Calculated properties

Formula; Space group; Case; Functional; Result
litharge (lead(II) oxide); -; ε_biax = -1% in the (001) plane; DFT (LDA); lowest zone-center optical phonon frequency (negative if imaginary) 87.51 cm^-1
CdHg3S2Se2; No. 156; -; Stillinger-Weber (force field); lowest zone-center optical phonon frequency (negative if imaginary) 36.06 cm^-1
EuSnNAs; No. 156; -; SevenNet-0 (machine-learned potential); lowest zone-center optical phonon frequency (negative if imaginary) 33.94 cm^-1
GeSi11; Pmm2; +3% uniaxial strain along [010]; GFN1-xTB (tight binding); lowest zone-center optical phonon frequency (negative if imaginary) 81.75 cm^-1
ordered Sn0.5Ge2.5N4; No. 166; -; MACE-MPA-0 (machine-learned potential); lowest zone-center optical phonon frequency (negative if imaginary) 124.9 cm^-1
lithium antimonide (Li3Sb); No. 225; ε_biax = -1.2% in the (111) plane; DFT-PBE; "lowest zone-center optical phonon frequency (negative if imaginary) 170.4 cm^-1; one-third of the trace of the high-frequency dielectric tensor 10.13; orientationally averaged refractive index in the long-wavelength limit 3.183"
hexagonal lithium phosphide; -; -; DFT-PBEsol; lowest zone-center optical phonon frequency (negative if imaginary) 127.4 cm^-1
A15 Ta3Si; No. 223; -; PET-OMat-S (machine-learned potential); lowest zone-center optical phonon frequency (negative if imaginary) 79.14 cm^-1